formula & symmetry & case & theory & remark & result \\
\hline
HfSiO$_{4}$ with an amorphous structure & - & one He atom, transition state at the bottleneck of one cell, in a ring of 3 Hf, 2 Si and 5 O atoms, centered 2.01 Å from the nearest atom of the unperturbed glass, shortest contact He–O 2.28 Å & r2SCAN+rVV10 & a learned potential made the glass & Bader charge of He -0.03 e; largest displacement of an atom of the glass 0.28 Å; strain energy of the glass 0.13 eV \\
AlN (aluminum nitride) & P6$_{3}$mc & interstitial helium at an IDB*-type inversion domain boundary on the (10$\bar{1}$0) plane, q = 0 & DFT (r2SCAN) & - & Bader charge of He (on the lowest site in the fault) -0.10 e; distance from He to its nearest atom (on the lowest site in the fault) 2.051 Å; Bader charge of He (far from the fault) -0.11 e; distance from He to its nearest atom (far from the fault) 1.994 Å; relaxation volume (far from the fault) 3.2 Å³ \\
ZrSiO$_{4}$ with an amorphous structure & - & one He atom, transition state at the bottleneck of one cell, in a ring of 2 Zr, 4 Si and 6 O atoms, centered 1.8 Å from the nearest atom of the unperturbed glass, shortest contact He–O 2.10 Å & r2SCAN+rVV10 & a learned potential made the glass & Bader charge of He -0.04 e; largest displacement of an atom of the glass 0.39 Å; strain energy of the glass 0.23 eV \\
TiSi$_{2}$ (titanium disilicide) & Fddd & helium trapped by the silicon vacancy, nearest neighbors of He: 1 Ti & DFT (r2SCAN) & - & Bader charge of He -0.10 e; Bader volume of He 5.4 Å³ \\